Calculated properties

Calculations on the reaction RhCl(PF3)2* + Si* → Rh(PF3)2* + SiCl* on the Rh(100) surface with r2SCAN+rVV10//rev-vdW-DF2 (remark: this method puts whole depositions too far uphill; a bond is so stretched that an adsorbate may be little more than its pieces; a ligand is bound by another atom than usual) yield a ΔE$_{rxn}$ (species adsorbed separately) of -0.19 eV.
With rev-vdW-DF2 on r2SCAN+rVV10 geometries, we obtain for the reaction Si-F + H2S → Si-SH + HF of one molecule with one Si-F bond in fluorinated silica glass (SiOF) at 7 at.% F (simulated as Si$_{36}$F$_{8}$O$_{68}$) (minimum from a search over such bonds) (remark: the same calculation in r2SCAN+rVV10 missed its lab check on reaction energies; the glass is a bond-switching model) an energy of reaction (referenced to the free gas and pristine glass, with the byproduct desorbed to the gas phase, negative when favorable) of 0.66 eV.
Calculations on HCOO* dissociation to CO$_{2}$* + H* at the (100) surface of iridium with RPBE//rev-vdW-DF2 (remark: not checked against measurements) yield a ΔE$_{rxn}$ (species adsorbed separately) of 0.33 eV.
With RPBE//rev-vdW-DF2, we obtain for the reaction Hf(N(CH3)2)4* + H* → Hf(N(CH3)2)3* + HN(CH3)2* on Hf/N-terminated HfN(100) (remark: this method puts whole depositions too far uphill) a ΔE$_{rxn}$ (species adsorbed separately) of -0.02 eV.
With rev-vdW-DF2//r2SCAN+rVV10, we obtain for the etch step (*O)2(*SiCl)SiCl + Cl(g) → (*O)2SiCl2 + *SiCl• (Cl• breaking the Si-Si dimer bond; O inserted in two of its back bonds) on Cl-terminated Si(100)-(2×1), one Cl per dimer atom (in-plane supercell area: 1.18 nm2) (remark: not checked against measurements; its electronic state is in doubt; without the halogen atom's spin-orbit coupling) a reaction energy ΔE$_{r}$ from the isolated reactants to the product of -2.03 eV.
With optB88-vdW//rev-vdW-DF2, we obtain for dissociation of adsorbed CH$_{3}$NH$_{2}$ into CH$_{2}$NH$_{2}$* and H* on Al-terminated NiAl(100) (remark: not checked against measurements) a ΔE$_{rxn}$ (species adsorbed separately) of -0.64 eV.
With RPBE//r2SCAN+rVV10, we obtain for the reaction O-H* + O-Co(C5H5)* → (O)2Co* + CpH (later ligand exchange; following O-H* + CoCp2 → O-Co(C5H5)* + CpH; the grafted Co is bonded to one O and two OH of the surface) on hydroxylated α-Al2O3(0001), with 15.3 bridging OH per nm² (1.37 nm² cell) (remark: not checked against measurements; its electronic state is in doubt; the initial surface has a lower form; the reference surface isn't in its lowest form; the surface rearranged as it relaxed) an energy change of reaction to the separated products at the most favorable site identified of 1.17 eV.
With r2SCAN+rVV10//rev-vdW-DF2, we obtain for the reaction Al(iPr-amd)I* → AlI* + iPr-amd* on Al/Cu-terminated θ-CuAl2(101) (iPr-amd: N,N'-diisopropylacetamidinate) (remark: this method puts whole depositions too far uphill) a ΔE$_{rxn}$ (species adsorbed separately) of 0.47 eV.
Calculations on the reaction SbH* → Sb* + H* (decomposition of an adsorbed fragment; the group's H moves to a surface Ge atom that is two bonds from its site) bridging the two atoms of one dimer (Ge and Ge) on otherwise clean Si(001)-2×1, with its top layer of Ge (2.36 nm² cell) with rev-vdW-DF2//r2SCAN+rVV10 (remark: not checked against measurements; the path was followed in a higher electronic state) yield a reaction energy (E$_{products}$ − E$_{reactants}$) of 0.22 eV.
With RPBE//r2SCAN+rVV10, we obtain for the reaction O-H* + Cu(hfac)(vtms) → O-Cu(vtms)* + Hhfac (first ligand exchange; vtms = vinyltrimethylsilane) on hydroxylated monoclinic HfO2(-111), with 2.3 terminal OH and 2.3 bridging OH per nm² (1.31 nm² cell) (remark: not checked against measurements) a reaction energy after desorption of the gaseous product, relative to the separated reactants of 1.43 eV, an energy of the separated products relative to the separated reactants, at the best site found of 0.66 eV, a reaction energy ΔE, separated reactants → adsorbed products (before desorption) of 2.54 eV and an energy required to desorb the gaseous product of -1.11 eV.
Calculations on the Al(CH$_{3}$)$_{2}$* + CuI* → Al(CH$_{3}$)$_{2}$I* + Cu* reaction on η2-phase CuAl(001) (Al/Cu-terminated, b < c < a) with optB88-vdW//rev-vdW-DF2 (remark: this method puts whole depositions too far uphill) yield a ΔE$_{rxn}$ (species adsorbed separately) of 0.19 eV.
Calculations on the etch step (*N)2(*NH)Sn(NH2) + HCl(g) → (*N)2(*NH)SnCl + NH3(g) (HCl replacing NH2; Sn in place of the reacting Si atom) on β-Si3N4(0001) with 6.0 NH2 and 6.0 NH per nm² (1.50 nm² cell) with RPBE//r2SCAN+rVV10 (remark: not checked against measurements) yield a relative energy of the separated products (separated reactants = 0) of -1.02 eV, an energy of the adsorbed products relative to the separated reactants of -0.57 eV and an E$_{des}$ of the gaseous product of -0.44 eV.